Computed values

- CCCCC adsorbed on Al-terminated RuAl(100): rev-vdW-DF2 net Bader charge on the adsorbate -3.24 e, work function change on adsorption (one adsorbate per 1.07 nm²) 1.09 eV, highest harmonic wavenumber of the adsorbate 1766 cm-1